First-principles data

DFT-r2SCAN predicts that Li₄Ti₂SiGeO₁₀ (P-4m2) (remark: doubtful: it includes the strain energy of another functional's geometry) has a ΔE_mix vs. P4/nmm Li₂TiGeO₅ and P4/nmm Li₂TiSiO₅ of 2.689 meV atom⁻¹.